Simulation summary

At the DFT (r2SCAN) level, monoclinic RbHBrI [#6] shows an average nearest-neighbor distance at the 10-coordinate Rb site of 3.908 Å.